Simulation summary

formula & symmetry & method & conduction-band DOS effective mass from HSE06 [m₀] \\
\hline
ZnCuLuTe3 & R3m, No. 160 & HSE06 with spin-orbit coupling where it matters, at 300 K & 1.49 \\
willemite-II Si3N4 & I-43d & HSE06 with spin-orbit coupling where it matters, at 300 K & 2.67 \\
GaInCu2O4 & P-3m1, No. 164 & HSE06 with spin-orbit coupling where it matters, at 300 K & 0.46 \\
AgZn2AlSe4 & I-42m & HSE06 with spin-orbit coupling where it matters, at 300 K & 0.15 \\